First-principles data

Ga vacancy near the interface between Al2O3 and GaN(0001), 0.8 Å from the Al2O3/Ga-face GaN(0001) interface (interface 1), on the GaN side
functional: TASK
remark: one site in one model; the defect moves or rebonds away from this site; includes a wider rearrangement of the stack; the same calculation in HSE06 missed its lab check
(+3/+2) charge transition level above the VBM of GaN: 1.11 eV
(+2/-1) charge transition level above the VBM of GaN: 1.13 eV
(+2/-2) charge transition level above the VBM of GaN: 1.19 eV